Simulation summary

Compound & Case & Method & Remark & Result \\
\hline
bare W(110) surface & reaction Hf(NMe2)4 → C8H23HfN4* + H* (by C-H scission; Hf(NMe2)4 = tetrakis(dimethylamido)hafnium) at a full inhibitor layer of bis(dimethylamino)dimethylsilane (bound by SiMe2(NMe2)2 → SiC4H12N* + C2H6N*; 1.3 per nm²), less one molecule per cell,, 1.48 nm² supercell, gas pressure 10 Pa & transition-state theory on rev-vdW-DF2//r2SCAN+rVV10 & not checked against measurements; with estimated vibrations & lg(r$_{net}$ / s⁻¹) per site, competing pathways excluded, T = 150 °C 4.1; lg(r$_{net}$ / s⁻¹) per site, competing pathways excluded, T = 250 °C 4.1; lg(r$_{net}$ / s⁻¹) per site, competing pathways excluded, T = 350 °C 4.0 \\
amorphous Ta$_{2}$O$_{5}$ film surface with an areal OH density of 4.7/nm² & reaction O-H* + HfCp2Me2 → O-Hf(C5H5)2Me* + CH4 (HfCp2Me2 = bis(cyclopentadienyl)dimethylhafnium), 1.27 nm² supercell, gas pressure 10 Pa & transition-state theory on HSE06-D3(BJ)//r2SCAN+rVV10 & r2SCAN+rVV10 missed its lab check on sticking probabilities; one patch of a glass that a learned potential made; the saddle covers only part of the step; the slab has a lower form & lg(r$_{net}$ / s⁻¹) per site, competing pathways excluded, T = 150 °C 4.1; lg(r$_{net}$ / s⁻¹) per site, competing pathways excluded, T = 250 °C 4.1; lg(r$_{net}$ / s⁻¹) per site, competing pathways excluded, T = 350 °C 4.1; lg(r$_{net}$ / s⁻¹) per site, competing pathways excluded, T = 450 °C 4.0 \\
bare Cu(111) & reaction Hf(OiPr)4 → Hf(OiPr)3* + OiPr* (Hf(OiPr)4 = tetraisopropoxohafnium) at a full inhibitor layer of butanethiol (bound by BuSH → C4H9S* + ½ H2; 6.1 per nm²), 1.48 nm² cell, gas at 10 Pa & transition-state theory on rev-vdW-DF2//r2SCAN+rVV10 & not checked against measurements; a structure isn't fully relaxed; a surface atom is drawn up, over an unknown barrier; from a constrained structure, not a true saddle; its electronic state is in doubt; the final products' energy is unknown; with estimated vibrations & lg(r$_{net}$ / s⁻¹) per site, competing pathways excluded, T = 150 °C -46.9; lg(r$_{net}$ / s⁻¹) per site, competing pathways excluded, T = 250 °C -38.7; lg(r$_{net}$ / s⁻¹) per site, competing pathways excluded, T = 350 °C -33.2 \\
amorphous Si$_{3}$N$_{4}$ surface with 4.3 NH$_{2}$ nm⁻² and 4.3 NH nm⁻² & reaction N-H* + Hf(NMe2)4 → N-Hf(NMe2)3* + HNMe2 (Hf(NMe2)4 = tetrakis(dimethylamido)hafnium) at a full inhibitor layer of butyltrihydroxysilane (bound by Si(nBu)(OH)3 + NH2* → SiC4H11O3* + NH3; 3.4 per nm²), less one molecule per cell,, 1.16 nm² supercell, gas pressure 10 Pa & transition-state theory on rev-vdW-DF2//r2SCAN+rVV10 & not checked against measurements; an unconfirmed saddle; its edge-sharing tetrahedra may be unusually reactive; one patch of a glass that a learned potential made; the reference layer relaxed to a lower form; the separated products may be too high; the slab has a lower form; with estimated vibrations & lg(r$_{net}$ / s⁻¹) per site, competing pathways excluded, T = 150 °C -12.8; lg(r$_{net}$ / s⁻¹) per site, competing pathways excluded, T = 250 °C -11.6; lg(r$_{net}$ / s⁻¹) per site, competing pathways excluded, T = 350 °C -10.8 \\
amorphous WO3 with 4.1 OH per nm² (a model of tungsten's native oxide) & reaction MoCp2H2 → MoH(C5H5)2* + H* (MoCp2H2 = bis(cyclopentadienyl)dihydridomolybdenum), 1.46 nm² cell, gas at 10 Pa & transition-state theory on r2SCAN+rVV10 & this method missed its lab check on sticking probabilities; a higher saddle may lie on the way; an unconfirmed saddle; one patch of a glass that a learned potential made; the product can fall back, so it assumes a further step that takes 1 s; with estimated vibrations & lg(r$_{net}$ / s⁻¹) per site, competing pathways excluded, T = 150 °C -9.0; lg(r$_{net}$ / s⁻¹) per site, competing pathways excluded, T = 250 °C -9.2; lg(r$_{net}$ / s⁻¹) per site, competing pathways excluded, T = 350 °C -10.0; lg(r$_{net}$ / s⁻¹) per site, competing pathways excluded, T = 450 °C -10.6 \\
amorphous SiO$_{2}$ film surface with an areal OH density of 4.1/nm² & reaction O-H* + HBpin → O-B(pin)* + H2 (HBpin = pinacolborane), 1.45 nm² supercell, gas pressure 10 Pa & transition-state theory on optB88-vdW//r2SCAN+rVV10 & r2SCAN+rVV10 missed its lab check on sticking probabilities; one patch of a glass that a learned potential made; the slab has a lower form & lg(r$_{net}$ / s⁻¹) per site, competing pathways excluded, T = 150 °C -4.7; lg(r$_{net}$ / s⁻¹) per site, competing pathways excluded, T = 250 °C -3.8; lg(r$_{net}$ / s⁻¹) per site, competing pathways excluded, T = 350 °C -3.5; lg(r$_{net}$ / s⁻¹) per site, competing pathways excluded, T = 450 °C -3.3 \\
amorphous TiO$_{2}$ film surface with an areal OH density of 4.1/nm² & reaction O-H* + MoCl5 → O-MoCl4* + HCl at a full inhibitor layer of (dimethylamino)trimethylsilane (bound by SiMe3(NMe2) + H* → SiC3H9* + C2H7N; 3.4 per nm²), less one molecule per cell,, 1.46 nm² supercell, gas pressure 10 Pa & transition-state theory on rev-vdW-DF2//r2SCAN+rVV10 & not checked against measurements; one patch of a glass that a learned potential made; with estimated vibrations & lg(r$_{net}$ / s⁻¹) per site, competing pathways excluded, T = 250 °C -2.3; lg(r$_{net}$ / s⁻¹) per site, competing pathways excluded, T = 400 °C -2.1; lg(r$_{net}$ / s⁻¹) per site, competing pathways excluded, T = 550 °C -2.0 \\
amorphous HfO$_{2}$ film surface with an areal OH density of 6.7/nm² & reaction O-H* + HfCp2Cl2 → O-Hf(C5H5)Cl2* + CpH (HfCp2Cl2 = dichlorobis(cyclopentadienyl)hafnium) at a full inhibitor layer of aniline (bound by aniline + OH* → C6H6N* + H2O; 4.2 per nm²), less one molecule per cell,, 1.19 nm² supercell, gas pressure 10 Pa & transition-state theory on HSE06-D3(BJ)//r2SCAN+rVV10 & not checked against measurements; from a constrained structure, not a true saddle; one patch of a glass that a learned potential made; other bonds change too; with estimated vibrations & lg(r$_{net}$ / s⁻¹) per site, competing pathways excluded, T = 150 °C -21.3; lg(r$_{net}$ / s⁻¹) per site, competing pathways excluded, T = 250 °C -17.6; lg(r$_{net}$ / s⁻¹) per site, competing pathways excluded, T = 350 °C -15.2 \\
hydroxylated ZrO$_{2}$(-111) in the monoclinic phase, with 4.5 bridging OH/nm² & reaction O-H* + Hf(NMe2)4 → O-Hf(NMe2)3* + HNMe2 (Hf(NMe2)4 = tetrakis(dimethylamido)hafnium) at a full inhibitor layer of aniline (bound by aniline + OH* → C6H6N* + H2O; 2.3 per nm²), 1.33 nm² supercell, gas pressure 10 Pa & transition-state theory on ωB97M-V//r2SCAN+rVV10 & not checked against measurements; from a constrained structure, not a true saddle; the top may be a constrained point on the way into the layer; with estimated vibrations & lg(r$_{net}$ / s⁻¹) per site, competing pathways excluded, T = 150 °C 2.2; lg(r$_{net}$ / s⁻¹) per site, competing pathways excluded, T = 250 °C 1.2; lg(r$_{net}$ / s⁻¹) per site, competing pathways excluded, T = 350 °C 0.5 \\
Si(100) (2×1) reconstructed surface with every dimer atom capped by one H & reaction Si-H* + Hf(NMe2)4 → Si-NMe2* + HfH(NMe2)3 (Hf(NMe2)4 = tetrakis(dimethylamido)hafnium) at a full inhibitor layer of butylphosphonic acid (bound by BuPO3H2 + H* → PC4H10O3* + H2; 5.1 per nm²), less one molecule per cell,, 1.18 nm² supercell, gas pressure 10 Pa & transition-state theory on optB88-vdW//r2SCAN+rVV10 & not checked against measurements; a structure isn't fully relaxed; a surface atom is drawn up, over an unknown barrier; from a constrained structure, not a true saddle; other bonds change too; the final products' energy is unknown; with estimated vibrations & lg(r$_{net}$ / s⁻¹) per site, competing pathways excluded, T = 150 °C -43.6; lg(r$_{net}$ / s⁻¹) per site, competing pathways excluded, T = 250 °C -36.4; lg(r$_{net}$ / s⁻¹) per site, competing pathways excluded, T = 350 °C -31.6 \\
H/O/TiN(111) with a full O layer on the next-layer N sites and an H:O ratio of 1:3, H sitting on O & reaction O-H* + MoCl5 → O-MoCl4* + HCl, 0.93 nm² supercell, gas pressure 10 Pa & transition-state theory on optB88-vdW//r2SCAN+rVV10 & r2SCAN+rVV10 missed its lab check on sticking probabilities; includes a rearrangement of the surface; the saddle may be that of another motion & lg(r$_{net}$ / s⁻¹) per site, competing pathways excluded, T = 150 °C 2.7; lg(r$_{net}$ / s⁻¹) per site, competing pathways excluded, T = 250 °C 4.1; lg(r$_{net}$ / s⁻¹) per site, competing pathways excluded, T = 350 °C 4.1; lg(r$_{net}$ / s⁻¹) per site, competing pathways excluded, T = 450 °C 4.1 \\
bare Ru(0001) surface & reaction [C2H3O2]* + Hf(NMe2)4 → NMe2* + [C2H3O2]Hf(NMe2)3* (Hf(NMe2)4 = tetrakis(dimethylamido)hafnium) at a full inhibitor layer of acetic acid (bound by AcOH → C2H3O2* + ½ H2; 7.6 per nm²), less one molecule per cell,, 1.57 nm² supercell, gas pressure 10 Pa & transition-state theory on rev-vdW-DF2//r2SCAN+rVV10 & not checked against measurements; a product has no bond to the surface, and might desorb; with estimated vibrations & lg(r$_{net}$ / s⁻¹) per site, competing pathways excluded, T = 150 °C -28.0; lg(r$_{net}$ / s⁻¹) per site, competing pathways excluded, T = 250 °C -23.9; lg(r$_{net}$ / s⁻¹) per site, competing pathways excluded, T = 350 °C -21.1 \\
amorphous Al$_{2}$O$_{3}$ film surface with an areal OH density of 7.2/nm² & reaction O-H* + MoO2Br2 → O-MoO2Br* + HBr at a full inhibitor layer of acetylacetone (enol) (bound by Hacac + OH* → C5H7O2* + H2O; 3.6 per nm²), less one molecule per cell,, 1.11 nm² supercell, gas pressure 10 Pa & transition-state theory on rev-vdW-DF2//r2SCAN+rVV10 & not checked against measurements; an unconfirmed saddle; one patch of a glass that a learned potential made; the slab has a lower form; with estimated vibrations & lg(r$_{net}$ / s⁻¹) per site, competing pathways excluded, T = 250 °C 2.1; lg(r$_{net}$ / s⁻¹) per site, competing pathways excluded, T = 400 °C 1.5; lg(r$_{net}$ / s⁻¹) per site, competing pathways excluded, T = 550 °C 1.1 \\
a-Si$_{2}$N$_{2}$O (NH$_{2}$: 1.7 nm⁻², OH: 3.4 nm⁻², NH: 3.4 nm⁻²) & reaction N-H* + SiCl4 → N-SiCl3* + HCl, 1.18 nm² supercell, gas pressure 10 Pa & transition-state theory on ωB97M-V//r2SCAN+rVV10 & r2SCAN+rVV10 missed its lab check on sticking probabilities; its edge-sharing tetrahedra may be unusually reactive; one patch of a glass that a learned potential made; the adsorbed by-product has given its proton to another atom; the slab has a lower form & lg(r$_{net}$ / s⁻¹) per site, competing pathways excluded, T = 150 °C -4.0; lg(r$_{net}$ / s⁻¹) per site, competing pathways excluded, T = 250 °C -3.4; lg(r$_{net}$ / s⁻¹) per site, competing pathways excluded, T = 350 °C -3.0; lg(r$_{net}$ / s⁻¹) per site, competing pathways excluded, T = 450 °C -2.6 \\
bare Mo(110) surface & reaction Hf(NMe2)4 → C8H23HfN4* + H* (by C-H scission; Hf(NMe2)4 = tetrakis(dimethylamido)hafnium) at a full inhibitor layer of acetic acid (bound by AcOH → C2H3O* + O* + ½ H2; 3.9 per nm²), 1.54 nm² supercell, gas pressure 10 Pa & transition-state theory on optB88-vdW//r2SCAN+rVV10 & not checked against measurements; a product has no bond to the surface, and might desorb; assumes that the H is carried off; with estimated vibrations & lg(r$_{net}$ / s⁻¹) per site, competing pathways excluded, T = 150 °C -3.6; lg(r$_{net}$ / s⁻¹) per site, competing pathways excluded, T = 250 °C -4.1; lg(r$_{net}$ / s⁻¹) per site, competing pathways excluded, T = 350 °C -4.4 \\
Cu2O(100) with 5.6 bridging OH per nm² (a model of copper's native oxide) & reaction MoF6 → MoF5* + F*, 1.43 nm² cell, gas at 10 Pa & transition-state theory on r2SCAN+rVV10 & this method missed its lab check on sticking probabilities; a spin crossing wasn't calculated; a structure isn't fully relaxed; an electron probably moves on adsorption; the adsorbed molecule is an ion; the product can fall back, so it assumes a further step that takes 1 s; with estimated vibrations & lg(r$_{net}$ / s⁻¹) per site, competing pathways excluded, T = 150 °C -8.0; lg(r$_{net}$ / s⁻¹) per site, competing pathways excluded, T = 250 °C -6.8; lg(r$_{net}$ / s⁻¹) per site, competing pathways excluded, T = 350 °C -6.0; lg(r$_{net}$ / s⁻¹) per site, competing pathways excluded, T = 450 °C -5.4 \\